Calculated properties

* the aqueous cleavage of the Si-H bond of Si(CH3)3-H (a cluster model of hydrogen-rich SiC or SiCO) by OH⁻, 3 further explicit waters, etchant at 1 mol/L, associative path: r²SCAN-D4/SMD//B3LYP-D4 (remark: this method missed its lab check) ΔGRC relative to isolated reactants (T = 25 °C) 30.9 kJ/mol, relative Gibbs energy of TS1 (Si-O formation, 25 °C, separated reactants taken as zero) 81.8 kJ/mol, Gibbs free energy of the first intermediate (adduct) relative to the separated reactants at 25 °C 71.6 kJ/mol, Gibbs free energy of TS2 (Si–H bond cleavage) relative to the separated reactants at 25 °C 78.0 kJ/mol, G(INT2) − G(separated reactants) at 25 °C (bond broken, new group on the center) 24.3 kJ/mol, G_rel of the product complex (25 °C, reference: infinitely separated reactants) -75.3 kJ/mol
* the aqueous cleavage of the Si-H bond of Si(OSiH3)(SiH3)2-H (a cluster model of silicon's native oxide) by OH⁻ with N(CH3)4⁺, 3 further explicit waters, etchant at 1 mol/L, its parts already together, associative path: PBE0-D3(BJ)/SMD//B3LYP-D4 (remark: this method missed its lab check) ΔGRC relative to isolated reactants (T = 25 °C) 26.0 kJ/mol, ΔG at 25 °C from the separated reactants to the first transition state (Si–O bond formation with hydrogen transfer) 29.8 kJ/mol, Gibbs free energy of the first intermediate (adduct) relative to the separated reactants at 25 °C 6.7 kJ/mol, G(INT2) − G(separated reactants) at 25 °C (bond broken, new group on the center) 16.7 kJ/mol, G_rel of the product complex (25 °C, reference: infinitely separated reactants) -82.4 kJ/mol
* aqueous cleavage of the Si-H bond of SiF3-H by F⁻ with NH4⁺, extra explicit H2O: 3, etchant: 1 mol/L, preassociated, mechanism: associative: ωB97M-V/SMD//B3LYP-D4 (remark: this method missed its lab check) ΔGRC relative to isolated reactants (T = 25 °C) 29.6 kJ/mol, Gibbs free energy of the first intermediate (adduct) relative to the separated reactants at 25 °C -31.8 kJ/mol, Gibbs free energy change ΔG on going from the separated reactants to the second TS (Si–O bond formation) at 25 °C -15.3 kJ/mol, Gibbs free energy change from the separated reactants to the second intermediate, an adduct, at 25 °C -19.2 kJ/mol, Gibbs energy of the third transition state relative to the separated reactants (Si-H breaks and 3 H transfers, 25 °C) 35.9 kJ/mol, G_rel of the product complex (25 °C, reference: infinitely separated reactants) -118.0 kJ/mol
* the aqueous cleavage of the Si-H bond of SiH(OH)2-H by water, 3 further explicit waters, in pure water, associative path: DLPNO-CCSD(T)/CBS//B3LYP-D4 plus ωB97M-V/SMD solvation (remark: this method missed its lab check) ΔGRC relative to isolated reactants (T = 25 °C) 14.0 kJ/mol, Gibbs energy of the addition intermediate at 25 °C measured from the isolated reactants 89.4 kJ/mol, relative Gibbs energy of TS2 (Si-H cleavage and H transfer, 25 °C, separated reactants = 0) 111.7 kJ/mol, G_rel of the product complex (25 °C, reference: infinitely separated reactants) -78.4 kJ/mol
* Si–H bond cleavage in the silicon cluster model SiH(SiH₃)(OH)-H by OH⁻ in aqueous solution, explicit solvation by 3 further H2O, 1 mol dm⁻³ etchant, by an associative mechanism: ωB97M-V/SMD//B3LYP-D4 (remark: this method missed its lab check) ΔGRC relative to isolated reactants (T = 25 °C) -12.6 kJ/mol, relative Gibbs energy of TS1 (Si-O formation, 25 °C, separated reactants taken as zero) 36.7 kJ/mol, Gibbs free energy of the first intermediate (adduct) relative to the separated reactants at 25 °C 12.7 kJ/mol, Gibbs free energy of TS2 (Si–H bond cleavage) relative to the separated reactants at 25 °C 38.9 kJ/mol, G(INT2) − G(separated reactants) at 25 °C (bond broken, new group on the center) 14.2 kJ/mol, G_rel of the product complex (25 °C, reference: infinitely separated reactants) -85.0 kJ/mol
* aqueous cleavage of the Si-Ge bond of SiH-Ge at a corner of a ten-atom cage cut from silicon and capped with H, as on a (111) face, with Si elsewhere (a cluster model of SiGe) by HF2⁻, explicit solvation by 3 further H2O, 1 mol dm⁻³ etchant, by an associative mechanism: PBE0-D3(BJ)/SMD//B3LYP-D4 (remark: this method missed its lab check) ΔGRC relative to isolated reactants (T = 25 °C) 26.1 kJ/mol, relative Gibbs energy of TS1 (Si-F formation, 25 °C, separated reactants taken as zero) 67.2 kJ/mol, Gibbs free energy of the first intermediate (adduct) relative to the separated reactants at 25 °C 60.3 kJ/mol, G(INT2) − G(separated reactants) at 25 °C (bond broken, new group on the center) 81.4 kJ/mol, Gibbs free energy of TS3 (H transfer) relative to the separated reactants at 25 °C 84.8 kJ/mol, G_rel of the product complex (25 °C, reference: infinitely separated reactants) 8.9 kJ/mol
* aqueous cleavage of the Si-H bond of SiH2(CH3)-H (a cluster model of hydrogen-rich SiC or SiCO) by HF, direct reaction in 1 M etchant without forming an adduct, 3 extra explicit solvent waters: ωB97M-V/C-PCM//B3LYP-D4 (remark: this method missed its lab check) ΔGRC relative to isolated reactants (T = 25 °C) 29.6 kJ/mol, ΔGTS relative to the free reactants at 25 °C (Si–F formed, Si–H broken, 4 H transferred) 106.3 kJ/mol, G_rel of the product complex (25 °C, reference: infinitely separated reactants) -55.5 kJ/mol
* the aqueous cleavage of the Al-N bond of [Al(OH)3-NH2]⁻ (a cluster model of AlN in an alkali) by HF, 3 further explicit waters, etchant at 1 mol/L, a path on which the metal first binds the new group: ωB97M-V/SMD//B3LYP-D4 (remark: this method missed its lab check; includes the metal's uptake of water; the metal may hold too few waters) ΔGRC relative to isolated reactants (T = 25 °C) -72.6 kJ/mol
* neutral In–N bond hydrolysis in In(NH₂)₂(NH₃)–NHIn(NH₂)₂(NH₃) (InN cluster model) in water, extra explicit H2O: 3, medium: pure water, reaction: hydrolysis: PBE0-D3(BJ)/SMD//B3LYP-D4 (remark: this method missed its lab check; includes the metal's uptake of water; the metal may hold too few waters; forms with a further bridge, which can be much lower, were left out) ΔGRC relative to isolated reactants (T = 25 °C) -175.2 kJ/mol, transition-state Gibbs energy with respect to the separated reactants (In–N scission, 25 °C) -135.1 kJ/mol, G_rel of the product complex (25 °C, reference: infinitely separated reactants) -153.9 kJ/mol
* the aqueous oxidation of the Si-Si bond of Si(OH)3-Si(OH)3 (a cluster model of silicon) by H2O2, 3 further explicit waters, etchant at 1 mol/L, multistep oxidation: ωB97M-V/SMD//B3LYP-D4 (remark: this method missed its lab check) ΔGRC relative to isolated reactants (T = 25 °C) 14.1 kJ/mol, Gibbs energy of the addition intermediate at 25 °C measured from the isolated reactants 76.0 kJ/mol, Gibbs free energy of TS2 (Si–O bond formation, Si–Si and O–O bond cleavage, 2 H transfers) relative to the separated reactants at 25 °C 88.0 kJ/mol, G_rel of the product complex (25 °C, reference: infinitely separated reactants) -586.7 kJ/mol
* the aqueous cleavage of the Si-N bond of Si(NHSiH3)(OH)2-NHSiH3 (a cluster model of silicon nitride) by H2PO4⁻, 3 further explicit waters, etchant at 1 mol/L, associative path: ωB97M-V/C-PCM//B3LYP-D4 (remark: this method missed its lab check) ΔGRC relative to isolated reactants (T = 25 °C) 5.3 kJ/mol, relative Gibbs energy of TS1 (Si-O formation, 25 °C, separated reactants taken as zero) 57.7 kJ/mol, Gibbs energy of the addition intermediate at 25 °C measured from the isolated reactants -0.9 kJ/mol, Gibbs free energy of TS2 (Si–N bond cleavage) relative to the separated reactants at 25 °C -0.3 kJ/mol, G_rel of the product complex (25 °C, reference: infinitely separated reactants) -30.5 kJ/mol
* the aqueous cleavage of the Ge-N bond of GeF3-NHGe(OH)3 (a cluster model of the oxidised surface of a nitride of Ge) by water, 3 further explicit waters, in pure water, associative path: ωB97M-V/SMD//B3LYP-D4 (remark: this method missed its lab check) ΔGRC relative to isolated reactants (T = 25 °C) 11.3 kJ/mol, Gibbs free energy of the first intermediate (adduct) relative to the separated reactants at 25 °C -15.7 kJ/mol, Gibbs free energy change from the separated reactants to the second intermediate, an adduct, at 25 °C -24.4 kJ/mol, Gibbs free energy of TS3 (H transfer) relative to the separated reactants at 25 °C -18.6 kJ/mol, relative Gibbs energy of intermediate 3 (adduct, 25 °C, separated reactants = 0) -35.0 kJ/mol, ΔG‡ of TS4 measured from the separated reactants (Ge–O bond-forming step, 25 °C) -23.1 kJ/mol
* the aqueous cleavage of the Si-Si bond of Si(OH)2-Si on an edge of a ten-atom cage cut from silicon and capped with H, as on a (100) face (a cluster model of silicon) by NH2O⁻, 3 further explicit waters, etchant at 1 mol/L, associative path: ωB97M-V/SMD//B3LYP-D4 (remark: this method missed its lab check) ΔGRC relative to isolated reactants (T = 25 °C) -32.1 kJ/mol, relative Gibbs energy of TS1 (Si-O formation, 25 °C, separated reactants taken as zero) 11.6 kJ/mol, Gibbs free energy of the first intermediate (adduct) relative to the separated reactants at 25 °C -14.1 kJ/mol, G(INT2) − G(separated reactants) at 25 °C (bond broken, new group on the center) -44.4 kJ/mol, Gibbs free energy of TS3 (H transfer) relative to the separated reactants at 25 °C -15.4 kJ/mol, G_rel of the product complex (25 °C, reference: infinitely separated reactants) -105.1 kJ/mol
* the aqueous cleavage of the In-P bond of In(OH)2(H2O)-PH2 (a cluster model of InP) by acid hydrolysis with H3O⁺, 6 further explicit waters, etchant at 1 mol/L, hydrolysis: PBE0-D3(BJ)/SMD//B3LYP-D4 (remark: this method missed its lab check; includes the metal's uptake of water; the metal may hold too few waters) ΔGRC relative to isolated reactants (T = 25 °C) -40.6 kJ/mol, G_rel of the first TS (H transfer) at 25 °C, referenced to the free reactants 26.8 kJ/mol, Gibbs energy of the reaction intermediate referenced to the infinitely separated reactants (bond still intact, nothing newly coordinated to the metal except water, 25 °C) -15.9 kJ/mol, G_rel of the product complex (25 °C, reference: infinitely separated reactants) -13.9 kJ/mol
* aqueous cleavage of the Si-O bond of Si(C(CH3)3)(CH3)2-OSiH3 (a cluster model of a silylated oxide or low-k film) by water (helped by H3PO4), direct reaction in 1 M etchant without forming an adduct, 3 extra explicit solvent waters: PBE0-D3(BJ)/SMD//B3LYP-D4 (remark: this method missed its lab check) ΔGRC relative to isolated reactants (T = 25 °C) 19.3 kJ/mol, G(TS) − G(separated reactants) at 25 °C for forming Si-O, breaking Si-O and transferring 2 H 126.7 kJ/mol, G_rel of the product complex (25 °C, reference: infinitely separated reactants) 28.1 kJ/mol
* BN cluster model B(NH₂)₂–NHB(NH₂)₂ undergoing B–N bond cleavage by HF₂⁻ (aq), explicit solvation by 3 further H2O, 1 mol dm⁻³ etchant, by an associative mechanism: ωB97M-V/C-PCM//B3LYP-D4 (remark: this method missed its lab check) ΔGRC relative to isolated reactants (T = 25 °C) 54.0 kJ/mol, relative Gibbs energy of TS1 (B-F formation, 25 °C, separated reactants taken as zero) 73.9 kJ/mol, Gibbs free energy of the first intermediate (adduct) relative to the separated reactants at 25 °C 15.3 kJ/mol, Gibbs free energy change from the separated reactants to the second intermediate, an adduct, at 25 °C 78.1 kJ/mol, relative Gibbs energy of intermediate 3 (adduct, 25 °C, separated reactants = 0) 46.4 kJ/mol, ΔG(TS4) vs. separated reactants (B–N cleavage, 25 °C) 57.4 kJ/mol